PBE+D3(BJ) predicts that α-CsCl (Pm-3m, cubic) has a calculated E_gap of 5.19 eV. As measured, it has a band gap of 8.2 eV.